- BN (Fmm2): rev-vdW-DF2 d$_{max}$ from B to its first coordination shell 1.450 Å